Nb2WVO8 (Cmmm); GGA-PBEsol (remark: not the ground state); DOS within ~0.4 eV of EF 0.509 states/eV per atom; spin polarization near the Fermi level 13.73 %
Al5Ga2P7 (R3m, no. 160); GGA-PBEsol; enthalpy of formation -0.52 eV atom⁻¹